{"compound": "Sc₃GaO", "space_group": "Cmcm", "method": "r2SCAN", "quadrupole coupling size (O) [MHz]": 0.773, "highest NQR line (O) [MHz]": 0.231}
{"compound": "Ca2NbWO6", "space_group": "P21/c", "method": "r2SCAN+U", "quadrupole coupling size (Nb) [MHz]": 15.3, "highest NQR line (Nb) [MHz]": 2.47, "field gradient Vzz (W) [×10²¹ V/m²]": -3.28, "field gradient's asymmetry (W)": 0.78}
{"compound": "La₂Pt₄InGa₃", "space_group": "P4̄m2", "method": "r2SCAN", "quadrupole coupling size (In) [MHz]": 111, "highest NQR line (In) [MHz]": 18.5}
{"compound": "Li₂Sr₃Zn₂P₄", "space_group": "P3̄m1", "method": "r2SCAN", "quadrupole coupling size (Zn) [MHz]": 2.45, "highest NQR line (Zn) [MHz]": 0.736}
{"compound": "Lu(CH₃ON)₂(HCO₂)₃", "space_group": "C2", "method": "r2SCAN", "quadrupole coupling size (Lu) [MHz]": 372, "highest NQR line (Lu) [MHz]": 72.9}
{"compound": "Ba₂SrAu₂", "space_group": "P4/mbm", "method": "r2SCAN", "quadrupole coupling size (Sr) [MHz]": 15.6, "highest NQR line (Sr) [MHz]": 2.61}
{"compound": "Ca₂Au₆In", "space_group": "P3̄m1", "method": "r2SCAN", "quadrupole coupling size (In) [MHz]": 45.8, "highest NQR line (In) [MHz]": 7.64}
{"compound": "Cr₂NiRh₉", "space_group": "P4/mmm", "method": "r2SCAN", "quadrupole coupling size (Ni) [MHz]": 1.82, "highest NQR line (Ni) [MHz]": 0.912}